{"formula": "loss of H⁺ from [CrO3(OH)]⁻ to give [CrO4]²⁻ in aqueous solution", "xc": "PBE0-D3(BJ)/SMD//B3LYP-D4 with no outer waters and a literature proton hydration energy", "remark": "the same calculation in ωB97M-V/SMD missed its lab check; the method's mean absolute error on like measurements is 4.1 log units", "pKa value at 25 °C": 11.6}
{"formula": "ionization of [Co(C2H7NO)(H2O)4]²⁺ in water to H⁺ and the conjugate base [Co(C2H7NO)(OH)(H2O)3]⁺", "case": "ligand, in any protonation state: ethanolamine", "xc": "r2SCAN-D4/SMD//B3LYP-D4 with 12 explicit outer waters", "remark": "the same calculation in ωB97M-V/SMD missed its lab check; the method's mean absolute error on like measurements is 2.6 log units", "pKa value at 25 °C": 4.6}